Within r²SCAN, ZrFe<sub>2</sub>Ge (space group Fm-3m) is found to have a wavelength at the reflectance minimum of 510 nm and a reflectance R(λ<sub>dip</sub>) of 40 %.
Within r²SCAN, Mg2RhAu4 (space group I4/mmm) is found to have a wavelength at the reflectance minimum of 550 nm and a reflectance R(λ<sub>dip</sub>) of 52 %.
Within r²SCAN, τ-boride Al<sub>3</sub>Ni<sub>20</sub>B<sub>6</sub> is found to have a wavelength at the reflectance minimum of 440 nm and a reflectance R(λ<sub>dip</sub>) of 43 %.
Within r²SCAN, AuY<sub>3</sub>N (space group Pm-3m) is found to have a wavelength at the reflectance minimum of 670 nm and a reflectance R(λ<sub>dip</sub>) of 33 %.
Within r²SCAN, AlZnAg<sub>6</sub> (space group P-6m2) is found to have a wavelength at the reflectance minimum of 420 nm and a reflectance R(λ<sub>dip</sub>) of 57 %.
Within r²SCAN, IrSrGe (space group P-6m2) is found to have a wavelength at the reflectance minimum of 430 nm and a reflectance R(λ<sub>dip</sub>) of 49 %.
SnNaCs<sub>2</sub>Sb<sub>2</sub> (space group Ibam) was studied in r2SCAN+rVV10, where its wavelength at the reflectance minimum equals 620 nm and its reflectance R(λ<sub>dip</sub>) equals 28 %.
Within r²SCAN, MnRu<sub>2</sub>Ge (space group P4/mmm) is found to have a wavelength at the reflectance minimum of 470 nm and a reflectance R(λ<sub>dip</sub>) of 49 %.
Nb2CuGa3 (space group P63/mmc) was studied in r²SCAN, where its wavelength at the reflectance minimum equals 720 nm and its reflectance R(λ<sub>dip</sub>) equals 51 %.
Within r2SCAN+rVV10, AlMgC (space group R-3m) is found to have a wavelength at the reflectance minimum of 460 nm and a reflectance R(λ<sub>dip</sub>) of 21 %.
Ag<sub>4</sub>Sc (space group I4/m) was studied in r²SCAN, where its wavelength at the reflectance minimum equals 440 nm and its reflectance R(λ<sub>dip</sub>) equals 48 %.
Within r²SCAN, In<sub>2</sub>AgSc (space group P4/mmm) is found to have a wavelength at the reflectance minimum of 400 nm and a reflectance R(λ<sub>dip</sub>) of 48 %.
Within r²SCAN, Zn<sub>12</sub>Zr (space group I4/mmm) is found to have a wavelength at the reflectance minimum of 630 nm and a reflectance R(λ<sub>dip</sub>) of 54 %.
Within r²SCAN, Pd<sub>3</sub>Hf<sub>2</sub> (space group C2/m) is found to have a wavelength at the reflectance minimum of 540 nm and a reflectance R(λ<sub>dip</sub>) of 37 %.
V<sub>3</sub>TiC (space group Pnma) was studied in r²SCAN, where its wavelength at the reflectance minimum equals 530 nm and its reflectance R(λ<sub>dip</sub>) equals 51 %.
Within r²SCAN, LaRhPtP (space group P4/nmm) is found to have a wavelength at the reflectance minimum of 570 nm and a reflectance R(λ<sub>dip</sub>) of 37 %.
Within r²SCAN, IrCaSb<sub>2</sub> (space group P4/nmm) is found to have a wavelength at the reflectance minimum of 400 nm and a reflectance R(λ<sub>dip</sub>) of 39 %.
ZnCu<sub>2</sub>MgSr<sub>2</sub> (space group Ibam) was studied in r²SCAN, where its wavelength at the reflectance minimum equals 690 nm and its reflectance R(λ<sub>dip</sub>) equals 70 %.
Within r²SCAN, CsPo<sub>2</sub>O<sub>6</sub> (space group Fd-3m) is found to have a wavelength at the reflectance minimum of 720 nm and a reflectance R(λ<sub>dip</sub>) of 4 %.
Within r²SCAN, CaIr2GaAs (space group P4/nmm) is found to have a wavelength at the reflectance minimum of 550 nm and a reflectance R(λ<sub>dip</sub>) of 46 %.
BiLa<sub>4</sub>Sb<sub>2</sub>N<sub>2</sub> (space group C2/m) was studied in r2SCAN+rVV10, where its wavelength at the reflectance minimum equals 440 nm and its reflectance R(λ<sub>dip</sub>) equals 36 %.
Within r²SCAN, RhTiHf<sub>2</sub> (space group P4/mmm) is found to have a wavelength at the reflectance minimum of 420 nm and a reflectance R(λ<sub>dip</sub>) of 37 %.
SnCuPd<sub>4</sub>Sc<sub>2</sub> (space group R-3m) was studied in r²SCAN, where its wavelength at the reflectance minimum equals 530 nm and its reflectance R(λ<sub>dip</sub>) equals 35 %.
Within r²SCAN, Rh<sub>4</sub>Zr<sub>3</sub>Mg (space group R-3m) is found to have a wavelength at the reflectance minimum of 550 nm and a reflectance R(λ<sub>dip</sub>) of 38 %.
GaAg<sub>2</sub>Mg (space group P4/mmm) was studied in r²SCAN, where its wavelength at the reflectance minimum equals 460 nm and its reflectance R(λ<sub>dip</sub>) equals 59 %.
InPtTe (space group Pca2<sub>1</sub>) was studied in r²SCAN, where its wavelength at the reflectance minimum equals 670 nm and its reflectance R(λ<sub>dip</sub>) equals 43 %.
Within r²SCAN, SnPd<sub>15</sub>Mg<sub>4</sub> (space group P4/mmm) is found to have a wavelength at the reflectance minimum of 620 nm and a reflectance R(λ<sub>dip</sub>) of 59 %.
Within r²SCAN, GaZn<sub>2</sub>CaGe (space group Imm2) is found to have a wavelength at the reflectance minimum of 740 nm and a reflectance R(λ<sub>dip</sub>) of 46 %.
Within r²SCAN, Sn<sub>3</sub>PdSr (space group I4mm) is found to have a wavelength at the reflectance minimum of 750 nm and a reflectance R(λ<sub>dip</sub>) of 52 %.
BaMgSi (space group P4/nmm) was studied in r²SCAN, where its wavelength at the reflectance minimum equals 430 nm and its reflectance R(λ<sub>dip</sub>) equals 46 %.
La2Pd3PtIn2 (space group P3m1) was studied in r²SCAN, where its wavelength at the reflectance minimum equals 540 nm and its reflectance R(λ<sub>dip</sub>) equals 34 %.
Au<sub>5</sub>Li<sub>5</sub>Ge<sub>2</sub> (space group R-3m) was studied in r²SCAN, where its wavelength at the reflectance minimum equals 440 nm and its reflectance R(λ<sub>dip</sub>) equals 45 %.